{"compound": "bcc Mo(110) / Zr-terminated P6/mmm Zr4Al3(10-10) junction", "system": "listed bottom to top, 12:3 surface-cell match, strain ≤ 2.9%, close-packed rows parallel", "method": "RPBE", "remark": "the same calculation in r2SCAN missed its lab check; an idealized interface", "work of adhesion between lower Mo and upper Zr4Al3 [J m-2]": 3.31}
{"compound": "bcc-Ta(110)/hcp-Ru(0001) interface", "system": "lowest-energy arrangement of 3 small cells, stack read upward, surface cells matched 9:11, imposed strain up to 0.1%, close-packed-row misorientation 5°, two-plane interfacial mixing by random swaps of ~50% of those planes' atoms", "method": "PBEsol", "remark": "the same calculation in r2SCAN missed its lab check; the mixing is imposed, and needn't be stable", "work of adhesion between Ta (bottom) and Ru (top), including the demixing energy [J m-2]": 5.91}
{"compound": "CsCl-type RuAl(110)–rock-salt TiN(111)–CsCl-type RuAl(110) trilayer with 7 atomic planes of N-terminated TiN", "system": "bottom-to-top order, 6:10:6 commensurate interface supercell (surface cells per layer), max. strain 1.6%, layer-to-layer twist of close-packed rows 19°, then 19°", "method": "r2SCAN", "remark": "this method missed its lab check; an idealized interface; it has moments that may be an artifact", "work of adhesion, TiN and upper RuAl [J m-2]": 2.77}
{"compound": "the bcc W(110) / B20 CoSi(001) junction", "system": "listed from the bottom up, matched at 8:3 surface cells, strained by up to 1.9%, each crystal's close-packed rows turned from the last one's by 10°", "method": "r2SCAN", "remark": "this method missed its lab check; an idealized interface", "work of adhesion between lower W and upper CoSi [J m-2]": 3.93}
{"compound": "fcc Cu(111) / Mo-terminated A15 Mo3Al(001) junction", "system": "listed bottom to top, 18:4 surface-cell match, strain ≤ 2.2%, close-packed rows parallel", "method": "PBEsol", "remark": "the same calculation in r2SCAN missed its lab check; an idealized interface", "work of adhesion between lower Cu and upper Mo3Al [J m-2]": 3.88}
{"compound": "the fcc Cu(111) / fcc Ir(111) junction", "system": "listed from the bottom up, coherent, strained by up to 3.8%, close-packed rows parallel", "method": "RPBE", "remark": "the same calculation in r2SCAN missed its lab check; an idealized interface", "adhesion work of Ir atop Cu [J m-2]": 2.94}
{"compound": "coincidence interface of Cu(111) with N-terminated WC-type TaN(0001)", "system": "4:3 coincidence cell, rotation angle 30°, TaN strained by -0.6% and -0.6%", "method": "r2SCAN+rVV10", "remark": "the same calculation in r2SCAN missed its lab check; an idealized interface; the parted face is only metastable", "thermodynamic work of adhesion [J m-2]": 3.08}
{"compound": "interface joining the (111) face of fcc gold to the (0001) face of hcp ruthenium", "system": "bottom layer named first, 13:16 surface-cell coincidence, residual strain ≤ 1.4%, close-packed rows at 14° to those of the preceding crystal", "method": "r2SCAN", "remark": "this method missed its lab check; an idealized interface", "adhesion work of Ru atop Au [J m-2]": 2.70}
{"compound": "junction of (110)-oriented bcc Nb with (111)-oriented fcc Ir", "system": "bottom layer named first, 5:6 surface-cell coincidence, residual strain ≤ 0.6%, close-packed rows at 19° to those of the preceding crystal", "method": "PBEsol", "remark": "the same calculation in r2SCAN missed its lab check; an idealized interface", "adhesion work of Ir atop Nb [J m-2]": 5.38}
{"compound": "bcc W(110) / C11b WSi2(110) junction", "system": "bottom layer named first, 10:4 surface-cell coincidence, residual strain ≤ 0.5%, close-packed rows at 5° to those of the preceding crystal", "method": "PBEsol", "remark": "the same calculation in r2SCAN missed its lab check; an idealized interface", "work of adhesion between lower W and upper WSi2 [J m-2]": 4.96}
{"compound": "coincidence interface of Mo(110) with β-Si3N4(0001)", "system": "15:2 coincidence cell, rotation angle 19.5°, Si3N4 strained by 3.6% and 1.5%", "method": "r2SCAN", "remark": "this method missed its lab check; an idealized interface; the partner is strained, as a thick film wouldn't be; a lower structure may exist", "thermodynamic work of adhesion [J m-2]": 3.16, "work of separation W_sep without interfacial atom transfer [J m-2]": 3.30}
{"compound": "the hcp Ru(0001) / C11b MoSi2(110) junction", "system": "listed from the bottom up, matched at 3:1 surface cells, strained by up to 1.9%, close-packed rows parallel", "method": "PBEsol", "remark": "the same calculation in r2SCAN missed its lab check; an idealized interface", "work of adhesion between lower Ru and upper MoSi2 [J m-2]": 5.03}
{"compound": "interface joining the (111) face of fcc copper to the (001) face of CrB-type ZrAl", "system": "bottom layer named first, 20:6 surface-cell coincidence, residual strain ≤ 1.1%, close-packed rows at 2° to those of the preceding crystal", "method": "r2SCAN", "remark": "this method missed its lab check; an idealized interface", "work of adhesion between lower Cu and upper ZrAl [J m-2]": 2.83}
{"compound": "the fcc Ag(111) / fcc Cu(111) junction", "system": "listed from the bottom up, matched at 3:4 surface cells, strained by up to 0.3%, each crystal's close-packed rows turned from the last one's by 30°", "method": "r2SCAN", "remark": "this method missed its lab check; an idealized interface", "adhesion work of Cu atop Ag [J m-2]": 2.04}
{"compound": "Cu(111) under a methylated silica monolayer that faces it with 2 methyl groups and 2 hydroxyl groups per Si8O12 cell", "system": "low-k model surface", "method": "RPA", "remark": "not checked against measurements; an idealized interface; sensitive to the k-points", "thermodynamic work of adhesion [J m-2]": 0.109}
{"compound": "N-terminated rock-salt TiN(111)/fcc Cu(111) interface", "system": "bottom layer named first, 9:13 surface-cell coincidence, residual strain ≤ 0.8%, close-packed rows at 14° to those of the preceding crystal", "method": "r2SCAN", "remark": "this method missed its lab check; an idealized interface", "work of adhesion between TiN (bottom) and Cu (top) [J m-2]": 1.87}
{"compound": "C54 TiSi2(001) / one sheet of h-BN / C54 TiSi2(001) junction", "system": "listed from the bottom up, matched at 1:4:1 surface cells, strained by up to 2.8%, each crystal's close-packed rows turned from the last one's by 29° then 29°, with a the shortest axis and c the longest, taking the sheet's zigzag rows", "method": "rev-vdW-DF2", "remark": "the same calculation in r2SCAN missed its lab check; an idealized interface", "work of adhesion (between the h-BN and the upper TiSi2) [J/m²]": 0.56}
{"compound": "Rh/TaN/Rh trilayer of fcc Rh(111) and Ta-terminated rock-salt TaN(111), 15 atomic planes thick", "system": "written from the bottom layer up, lattice-matched with 4:3:4 surface cells, strains up to 0.1%, close-packed rows misoriented by 30° at the lower interface and 30° at the upper, upper lead a twin of the lower", "method": "PBEsol", "remark": "the same calculation in r2SCAN missed its lab check; an idealized interface; a lower structure may exist", "work of adhesion between the TaN and the upper Rh [J m-2]": 6.17}
{"compound": "fcc Cu(111) / one sheet of 2H-MoS2 / fcc Cu(111) junction", "system": "listed from the bottom up, matched at 19:12:19 surface cells, strained by up to 0.1%, each crystal's close-packed rows turned from the last one's by 7° then 7°, the two leads twinned, taking the sheet's zigzag rows", "method": "r2SCAN+rVV10", "remark": "the same calculation in r2SCAN missed its lab check; an idealized interface", "work of adhesion (between the 2H-MoS2 and the upper Cu) [J/m²]": 1.05}
{"compound": "hcp Ru(0001) / Pnma Ru2Si(010) junction", "system": "bottom layer named first, 12:2 surface-cell coincidence, residual strain ≤ 2.6%, close-packed rows at 5° to those of the preceding crystal", "method": "PBEsol", "remark": "the same calculation in r2SCAN missed its lab check; an idealized interface", "work of adhesion between lower Ru and upper Ru2Si [J m-2]": 4.88}
{"compound": "the C54 TiSi2(001) / 4 atomic planes of bcc Ta(110) / bcc Mo(110) junction", "system": "listed from the bottom up, matched at 6:15:16 surface cells, strained by up to 4%, each crystal's close-packed rows turned from the last one's by 1° then 0°, with a the shortest axis and c the longest", "method": "RPBE", "remark": "the same calculation in r2SCAN missed its lab check; an idealized interface", "work of adhesion (between the lower TiSi2 and the Ta) [J/m²]": 3.58, "interfacial adhesion energy between the Ta and the upper Mo [J m-2]": 4.51}
{"compound": "fcc Cu(111) / Mo-terminated W5Si3-type Mo5Si3(110) junction", "system": "listed bottom to top, 12:2 surface-cell match, strain ≤ 1.9%, close-packed rows parallel", "method": "RPBE", "remark": "the same calculation in r2SCAN missed its lab check; an idealized interface", "work of adhesion between lower Cu and upper Mo5Si3 [J m-2]": 2.72}
{"compound": "fcc Cu(111) / 4 atomic planes of CsCl-type NiAl(110) / fcc Cu(111) junction", "system": "layers given from bottom to top, coincidence supercell of 16:8:16 surface cells, strain ≤ 3.3%, close-packed directions rotated by 10° then 10° from one crystal to the next, both leads in the same orientation", "method": "PBEsol", "remark": "the same calculation in r2SCAN missed its lab check; an idealized interface", "work of adhesion between the NiAl and the upper Cu [J m-2]": 2.88}
{"compound": "CsCl-type RhAl(110) / Si-terminated fluorite NiSi2(111) junction", "system": "listed from the bottom up, strained by up to 1.4%, each crystal's close-packed rows turned from the last one's by 9°", "method": "PBEsol", "remark": "the same calculation in r2SCAN missed its lab check; an idealized interface", "work of adhesion Wad of the RhAl (lower)/NiSi2 (upper) interface [J m-2]": 2.45}
{"compound": "L12 Al3Sc(111) / Si-terminated fluorite NiSi2(111) junction", "system": "bottom layer named first, 3:7 surface-cell coincidence, residual strain ≤ 0.3%, close-packed rows at 11° to those of the preceding crystal", "method": "RPBE", "remark": "the same calculation in r2SCAN missed its lab check; an idealized interface", "work of adhesion Wad of the Al3Sc (lower)/NiSi2 (upper) interface [J m-2]": 1.48}
{"compound": "CsCl-type IrAl(110)–rock-salt TiN(111)–CsCl-type IrAl(110) trilayer with 7 atomic planes of N-terminated TiN", "system": "bottom-to-top order, 6:10:6 commensurate interface supercell (surface cells per layer), max. strain 1.3%, layer-to-layer twist of close-packed rows 19°, then 19°", "method": "PBEsol", "remark": "the same calculation in r2SCAN missed its lab check; an idealized interface", "work of adhesion, TiN and upper IrAl [J m-2]": 2.42}
{"compound": "fcc-Rh(111)/C11b-MoSi2(110) interface", "system": "listed bottom to top, 3:1 surface-cell match, strain ≤ 1.6%, close-packed rows parallel", "method": "PBEsol", "remark": "the same calculation in r2SCAN missed its lab check; an idealized interface", "work of adhesion between lower Rh and upper MoSi2 [J m-2]": 4.94}
{"compound": "bcc W(110) / 1 atomic plane of hcp Ti(0001) / bcc W(110) junction", "system": "layers bottom-up, 15:14:15 surface cells, max. strain 1.3%, close-packed directions parallel", "method": "r2SCAN", "remark": "this method missed its lab check; an idealized interface; a layer is distorted or partly rebuilt", "interfacial adhesion energy between the Ti and the upper W [J m-2]": 5.47}
{"compound": "CsCl-type RuAl(110) / 4 atomic planes of bcc Mo(110) / CsCl-type RuAl(110) junction", "system": "layers bottom-up, 2:4:2 surface cells, max. strain 3.5%, close-packed directions parallel", "method": "RPBE", "remark": "the same calculation in r2SCAN missed its lab check; an idealized interface", "work of adhesion of the interface between Mo and the upper RuAl [J m-2]": 4.75}
{"compound": "coincidence interface of B20 CoSi(001) with Ti-terminated TiN(111)", "system": "6:15 coincidence cell, rotation angle 0°, TiN strained by 1.5% and -2.4%", "method": "r2SCAN+rVV10", "remark": "the same calculation in r2SCAN missed its lab check; an idealized interface; the interface was relaxed in a higher electronic state; its electronic or magnetic state is unsure", "thermodynamic work of adhesion [J m-2]": 4.46}
{"compound": "(0001) hcp Os/(110) bcc W heterojunction", "system": "bottom layer named first, 15:14 surface-cell coincidence, residual strain ≤ 1%, close-packed rows at 11° to those of the preceding crystal", "method": "PBEsol", "remark": "the same calculation in r2SCAN missed its lab check; an idealized interface", "adhesion work of W atop Os [J m-2]": 5.81}
{"compound": "bcc Mo(110) / δ-Ni2Si(010) junction", "system": "bottom layer named first, 9:2 surface-cell coincidence, residual strain ≤ 2.4%, close-packed rows at 6° to those of the preceding crystal", "method": "RPBE", "remark": "the same calculation in r2SCAN missed its lab check; an idealized interface", "work of adhesion between lower Mo and upper Ni2Si [J m-2]": 3.42}